Simulation summary

When the gas-phase dissociation BMe2(OMe) → BMe(OMe) + CH3 is calculated with B2GP-PLYP-D3(BJ)//ωB97X-D3(BJ) (remark: not checked against measurements), the bond dissociation energy at 0 K is 4.26 eV. We ran transition-state theory on HSE06-D3(BJ)//r2SCAN+rVV10 on the reaction CH3* + H* → CH4(g) (recombinative desorption) at two bonded surface atoms (Ge-CH3 and Ge-H) on otherwise H-terminated Si(110) (1.25 nm² cell) (remark: r2SCAN+rVV10 missed its lab check on barriers) and found that its log10 of the rate constant of crossing the barrier in s⁻¹ (from the start of the path, 400 °C) is -5.8, its log10 of the rate constant of crossing the barrier in s⁻¹ (from the start of the path, 600 °C) is -1.3, its log10 of the rate constant of crossing the barrier in s⁻¹ (from the start of the path, 800 °C) is 1.5 and its log10 of the rate constant of crossing the barrier in s⁻¹ (from the start of the path, 1000 °C) is 3.5. When hexafluoroacetylacetone (enol) adsorbed on bare θ-TaN(0001), ending in Ta (coverage 1.12 per nm², intact) is calculated with r2SCAN+rVV10 (remark: the surface is metastable, as it has a lower form; at best metastable, as a reacted form is lower in r2SCAN+rVV10), the deformation energy of the surface is 0.24 eV, the deformation energy of the adsorbate is 4.79 eV, the interaction energy of the deformed adsorbate and surface is -9.95 eV and the nonlocal dispersion term of the adsorption energy is -0.84 eV. We ran RPBE//rev-vdW-DF2 on Mo(C₆H₆)₂* → Mo(C₆H₆)* + C₆H₆* on Mo(110) precovered with 11.4 H atoms/nm² (1.75 nm² cell) (remark: DFT didn't follow the whole path; the reactant is unbound in this method, so this means little) and found that its activation barrier from the adsorbed reactant is 1.24 eV. When gaseous SiH3Cl (name: chlorosilane) is calculated with CCSD(T)//ωB97X-D3(BJ) (remark: the ion is at best metastable), the adiabatic electron affinity is -0.38 eV. We ran PBE0-D3(BJ)//ωB97X-D3(BJ) on the gas-phase dissociation AuMe(PH3) → Au(PH3) + CH3 (remark: not checked against measurements) and found that its bond dissociation energy at 0 K is 3.15 eV. We ran ωB97M-V//ωB97X-D3(BJ) on the gas-phase dissociative ionization e⁻ + nPrCOOH → nPr + HOCO⁺ + 2 e⁻ (parent molecule: butyric acid) and found that its thermochemical threshold energy at 0 K is 12.00 eV. When the gas-phase dissociative ionization e⁻ + AsH2(OMe) → AsH(OMe) + H⁺ + 2 e⁻ is calculated with PBE0-D3(BJ)//ωB97X-D3(BJ) (remark: not checked against measurements), the thermochemical threshold energy at 0 K is 16.50 eV. When the reaction SiI3* → SiI2* + I* on Si-terminated C49-TiSi2(021) (axes a < c < b) is calculated with optB88-vdW//rev-vdW-DF2 (remark: the same calculation in rev-vdW-DF2 missed its lab check; the surface itself rearranges; an adsorbate has partly split; DFT didn't follow the whole path; the saddle is mainly another motion than the bond's breaking), the activation barrier from the adsorbed reactant is 0.03 eV. When Al(C₂H₅)F₂* → Al(C₂H₅)F* + F* on Al/Ni-terminated NiAl(110) is calculated with rev-vdW-DF2 (remark: this method missed its lab check; the top lies below the separated reactants or products), the activation barrier from the adsorbed reactant is 0.69 eV and the energy of the transition state relative to the gas-phase reactant is -1.13 eV. We ran r2SCAN ΔSCF on r2SCAN+rVV10 geometries on a C atom (in C3H6O2; bonded to 3 H and C) of reacted EtCOOH (turned into C4H9O2 (with CH3 from the slab, on Si)) on α-cristobalite SiO₂ (101) with a trimethylsiloxy grafting density of 2.4 nm⁻² and a surface OH density of 2.4 nm⁻² (coverage 0.61 per nm²) (remark: its lab check passed, but had no case like this; one of several forms of this termination; other products may be lower) and found that its core-level C 1s binding energy (from the vacuum level of the adsorbate-free surface, calibrated to one measured line) is 289.16 eV. When Mo(CO)₆ adsorbed at the a-Si₃N₄ surface with 4.3 nm⁻² NH₂ and 4.3 nm⁻² NH (coverage 0.86 per nm², intact) is calculated with r2SCAN+rVV10 (remark: not checked against measurements; one small patch, and a learned potential made the glass; the surface is metastable, as it has a lower form; at best metastable, as a reacted form is lower in r2SCAN+rVV10), the adsorption energy (negative if bound) is -0.55 eV. We ran r²SCAN on an In atom (bonded to 5 O; 2.64 Å from the defect) at interstitial H (charge -1; as a hydroxyl; nearest metals Zn at 2.4 Å, In at 2.5 Å, In at 2.5 Å, In at 2.6 Å and Ga at 2.9 Å) in low-density amorphous InGaZnO₄ (5.53 g/cm³) (remark: such values missed their lab check, which had only other elements; a learned potential made the glass; it may ionize in a larger cell; metals trap two of the electrons, and in HSE06 such forms are almost never as stable as charge +1) and found that its quadrupole coupling C_Q of ¹¹⁵In is 343 MHz and its field-gradient asymmetry η is 0.05. We ran DD-PBE0 on HSE06 geometries on an O vacancy (V_O) in tetragonal rutile tin dioxide (charge +1, spin 1/2, about C2v symmetry, nucleus: Sn with 6 O at 2.06 to 2.08 Å, 3.76 Å from the atom with the most spin, mean of 2 alike) and found that its net spin on the atom (in its Voronoi cell) is 0.003 electrons. We ran r2SCAN+rVV10 on a surface Hf atom (bonded to 5 O, and to O of the adsorbate; 0.9 Å below the adsorbate-free surface's top heavy atom; one of 2 alike) beside reacted H2O (split into OH (on Hf) and H (on O)) on bare monoclinic HfO2(001) (coverage 0.95 per nm²) (remark: the surface is metastable, as it has a lower form; other products may be lower) and found that its shortest bond length Hf-O is 2.00 Å, its longest bond length Hf-O is 2.23 Å and its bond length Hf-O (to the adsorbate) is 2.21 Å. When an O atom (bonded to 1 Ga and 2 Zn; 1.59 Å from the defect) at an O vacancy holding two H (charge +2; as one H on metal and a hydroxyl; the missing O was bonded to 2 Ga and 1 Zn; nearest metals Ga at 1.8 Å, Ga at 1.9 Å, Zn at 2.3 Å, Zn at 2.7 Å and Zn at 3.6 Å) in amorphous gallium zinc oxide with an atomic Ga:Zn ratio of 1:2 is calculated with r²SCAN (remark: such values missed their lab check; a learned potential made the glass), the quadrupole coupling C_Q of ¹⁷O is 3.47 MHz and the field-gradient asymmetry η is 0.26. We ran r²SCAN on an O atom (bonded to 2 Ga and 2 Zn; 3.89 Å from the defect) at an O vacancy holding two H (charge +2; as one H on metal and a hydroxyl; the missing O was bonded to 3 Ga; nearest metals Ga at 1.8 Å, Ga at 1.9 Å, Ga at 2.2 Å, Ga at 3.4 Å and Ga at 3.7 Å) in amorphous gallium zinc oxide with an atomic Ga:Zn ratio of 5:1 (remark: such values missed their lab check; a learned potential made the glass) and found that its quadrupole coupling C_Q of ¹⁷O is 3.20 MHz and its field-gradient asymmetry η is 0.82. We ran rev-vdW-DF2//r2SCAN+rVV10 on the reaction O-H* + Ru(tmm)(CO)3 → O-Ru(CO)3(tmm·H)* (Ru(tmm)(CO)3 = tricarbonyl(trimethylenemethane)ruthenium) at a full inhibitor layer of butanethiol (bound by BuSH + OH* → C4H9S* + H2O; 2.7 per nm²), less one molecule per cell, on a-TiO₂ (4.1 OH/nm²) (1.46 nm² cell) (remark: not checked against measurements; one patch of a glass that a learned potential made) and found that its transition-state energy (relative to the separated reactants) is 0.54 eV, its activation barrier (from the adsorbed state) is 1.07 eV, its shift of the transition-state energy by the inhibitor (inhibited less uninhibited surface, each at its best site) is 0.19 eV and its reaction energy (from the separated reactants to the adsorbed products) is -0.70 eV. We ran HSE on an Ag interstitial defect (Agᵢ) in ZnO (zinc oxide) (in the lowest form on its migration path) (remark: a rival form or path lies close; not checked against measurements) and found that its relaxation volume (charge +1, Fermi level at the valence band top) is 19.1 Å³ and its relaxation volume (charge +1, Fermi level at the conduction band bottom) is 21.7 Å³. We ran rev-vdW-DF2 on the reaction cyclo[CCHCHCHCH]* → CHCHCHCHC* on Ru(10-15) and found that its C-C distance in the transition state (breaking bond) is 2.01 Å, its magnitude of the transition state's imaginary frequency (rigid slab) is 364 cm-1, its net Bader charge on the adsorbate in the transition state is -0.83 e and its zero-point correction to the forward barrier is -0.05 eV. When a Te substitutional on C (Te_C) in 4H-silicon carbide (4H polytype, quasi-cubic (k) C site, charge +2) is calculated with HSE (remark: from a small supercell, whose images affect the defect strongly), the distance from Te to Si (the 3 nearest Si) is 2.32 Å, the stretching force constant between Te and Si (the 3 nearest Si) is 16.4 eV/Å², the distance from Te to Si (the 4th nearest Si) is 2.36 Å and the stretching force constant between Te and Si (the 4th nearest Si) is 13.1 eV/Å². When the Σ83 (119)[1-10] symmetric tilt grain boundary in rock-salt TiC is calculated with r²SCAN (remark: not checked against measurements), the work of cleaving the perfect crystal on the boundary's planes is 5.11 J/m². We ran DD-PBE0 on amorphous gallium zinc oxide (Ga:Zn = 1:5 in atomic ratio) with interstitial oxygen (at a site where it rests at charge 0 as a peroxide ion, with O bonded to Zn at 2.01 Å, Zn at 2.05 Å, Zn at 2.08 Å, and O bonded to Zn at 2.00 Å, Zn at 2.14 Å, Fermi level at the conduction band minimum, against ½O2) (remark: a learned potential made the glass; not checked against measurements, and a related check on crystals missed; one site in one model; includes a lasting rearrangement of the glass) and found that its formation energy (charge -2) is -2.49 eV. When the reaction Ga* + 3 F* + CH3CN(g) → Ga vacancy + GaF3(CH3CN)(g) at a top Ga atom (originally bonded to 3 F and 2 O) on fluorinated β-Ga2O3(010), with 11.6 F per nm² (1.37 nm² cell) is calculated with r2SCAN+rVV10 (remark: not checked against measurements; the surface is metastable, as it has a lower form), the overall reaction energy per atom removed is 3.70 eV. When a Mg substitutional on In (Mg_In) in InP (indium phosphide) (charge -1, no free-carrier scattering, 1e20 defects/cm³) is calculated with PBEsol (partly with r2SCAN force constants) + T-matrix and Boltzmann transport (remark: the same calculation in r2SCAN missed its lab check on dopants that give free carriers; the defect's scattering is probably a little low; the change in the bonds probably reaches beyond the atoms calculated), the mean phonon-defect scattering rate from the force-constant change alone (0.5 THz) is 0.022 ns⁻¹, the mean phonon-defect scattering rate from the force-constant change alone (1 THz) is 0.57 ns⁻¹, the mean phonon-defect scattering rate from the force-constant change alone (1.5 THz) is 7.5 ns⁻¹, the mean phonon-defect scattering rate from the force-constant change alone (2 THz) is 16 ns⁻¹ and the mean phonon-defect scattering rate from the force-constant change alone (3 THz) is 1.6 ns⁻¹. When the gas-phase ligand exchange Co(CH2CHCH2)(CO)3 + Al(CH3)2Cl → CoCl(CO)3 + Al(CH2CHCH2)(CH3)2 is calculated with collision-limit rate theory on CCSD(T)//ωB97X-D3(BJ) (remark: not checked against measurements; no saddle was found, and the real rate may be far lower; a large T1 diagnostic; needs a change of spin, so may be far slower), the log10 of an upper bound on the rate constant in cm³ molecule⁻¹ s⁻¹ (100 °C, triplet path, high-pressure limit) is -30.2, the log10 of an upper bound on the rate constant in cm³ molecule⁻¹ s⁻¹ (200 °C, triplet path, high-pressure limit) is -25.3, the log10 of an upper bound on the rate constant in cm³ molecule⁻¹ s⁻¹ (300 °C, triplet path, high-pressure limit) is -22.1 and the log10 of an upper bound on the rate constant in cm³ molecule⁻¹ s⁻¹ (400 °C, triplet path, high-pressure limit) is -19.8. We ran LAK + Boltzmann transport with a constant mean free path on tetragonal Ca1 Ge2 Zn2 [I4/mmm] (r2SCAN structure) (remark: the same calculation in r2SCAN missed its lab check) and found that its apparent carrier density from the size of the mean Hall coefficient at 295 K is 7.07 ×10²² cm⁻³ and its Hall mobility at 295 K per nm of mean free path is 0.354 cm²/(V s). When gaseous c-C4F8 (name: octafluorocyclobutane) is calculated with ωB97M-V//ωB97X-D3(BJ), the C 2p share of the extra electron's orbital in the relaxed anion is 50 %, the F 2p share of the extra electron's orbital in the relaxed anion is 35 %, the F 2s share of the extra electron's orbital in the relaxed anion is 7 %, the share of the extra electron's orbital in the relaxed anion that lies outside the free atoms' occupied shells is 8 % and the root-mean-square radius of the extra electron's orbital in the relaxed anion is 1.8 Å. When a lone iridium adatom at an A step on Ir(111) whose edge has tin in every second site is calculated with transition-state theory on RPBE with r2SCAN+rVV10's prefactor (remark: the same calculation in r2SCAN+rVV10 missed its lab check on barriers; the adatom is metastable, as it's lower once it enters or rearranges the surface; the added element's arrangement is assumed), the rate per path of hopping along the step's foot (25 °C) is 1.5e-06 s⁻¹, the rate per path of hopping along the step's foot (100 °C) is 0.0075 s⁻¹, the rate per path of hopping along the step's foot (250 °C) is 130 s⁻¹ and the rate per path of hopping along the step's foot (400 °C) is 28000 s⁻¹. When the reaction NH3(g) + CH3* → NH2* + CH4(g) (exchange with a surface group; the molecule's H atom bonds to the surface group's C atom, and the rest of the molecule stays on the surface) at a surface Ga atom on otherwise H-covered GaN(0001), strained by +1.5% in its plane (H on three top atoms in four, a neighbouring Ga bears H, 1.08 nm² cell) is calculated with rev-vdW-DF2//r2SCAN+rVV10 (remark: not checked against measurements), the activation barrier (from the adsorbed state) is 1.45 eV, the transition-state energy (relative to the separated reactants) is -0.27 eV and the reverse barrier (from the adsorbed products) is 0.27 eV. We ran r2SCAN+rVV10 on the reaction Si-N + H2O → Si-OH + H-N of one molecule with one Si-N bond in amorphous SiBCN network in which 8% of the atoms are hydrogen (simulation cell Si₂₈B₂₄N₅₄C₈H₁₀) (at one 1.72 Å bond picked as typical, with the attacked Si bonded to 3 N and 1 C, and the leaving N to 1 B and 2 Si at angles of 108° and 117° to the bond, in the product) (remark: the glass is a bond-switching model; other bonds change too; the attacked bond doesn't fully break) and found that its Bader charge of the attacked Si is 3.01 e, its Bader charge of the leaving N is -1.98 e, its Bader charge of the molecule's O is -1.54 e and its Bader charge of the transferred H is 0.42 e. We ran unimolecular rate theory on PBE0-D3(BJ) on gaseous CHCCHCO (10 Pa in 100 Pa of N2) (remark: the same calculation in ωB97M-V missed its lab check on main-group rates; faster routes may be missing; the fastest channel needs a change of spin, so may be far slower) and found that its log10 of an upper bound on the total one-step unimolecular decomposition rate in s⁻¹ (100 °C) is -16.4, its log10 of an upper bound on the total one-step unimolecular decomposition rate in s⁻¹ (200 °C) is -9.9, its log10 of an upper bound on the total one-step unimolecular decomposition rate in s⁻¹ (300 °C) is -5.8, its log10 of an upper bound on the total one-step unimolecular decomposition rate in s⁻¹ (400 °C) is -3.0 and its temperature at which an upper bound on the total one-step unimolecular decomposition rate reaches 0.01 s⁻¹ is 445 °C.